Calculated properties

With DFT (r2SCAN), we obtain for δ1-MoN a shortest Mo–N distance of 2.18 Å.